Q: What does DFT-PBEsol give for the (110) surface of AuSrAs (I4_1md) (6.2 Å film)?
A: The surface energy γ is 0.6 J/m².

Q: What does DFT (LDA) give for neutral Va_Zr (17-fold site) in Zr5Si3N (P-31m) (54-atom cell)?
A: The N(E) within ~0.4 eV of E_F is 0.467 states/eV per atom.

Q: What does DFT-PBEsol give for MnFeNi14 (P4/mmm)?
A: The N(E) within ~0.4 eV of E_F is 1.315 states/eV per atom, the spin polarization near E_F is -44.35 % and the maximum local spin moment is 3.060 μ_B.

Q: What does hybrid DFT (HSE06) give for LaPd4B (P6/mmm)?
A: The N(E) within ~0.4 eV of E_F is 0.296 states/eV per atom.

Task: estimate the DFT-PBEsol result for a slab model of the (001) surface of SnAuPd3 (about 9 Å thick (on the ordered crystal's own axes)).
Answer: unit-cell parameter a 4.727 angstrom, lattice constant b 7.750 angstrom, ⟨d_NN⟩ 2.723 angstrom and z_max − z_min of the atomic positions 7.073 angstrom

Q: What does SevenNet-0 (machine-learned potential) give for the (001) surface of SnIn (Pmmn) (13.4 Å film)?
A: The surface energy γ is 0.2 J/m².

Q: What does DFT (r2SCAN) give for the (110) surface of Cu4ScY5 (P4/mmm) (4.8 Å film)?
A: The E_vac − E_F is 3.0 eV.

Task: estimate the DFT (r2SCAN) result for Ru3Te8 (R-3).
Answer: unit-cell parameter a 9.342 angstrom and lattice constant c 10.92 angstrom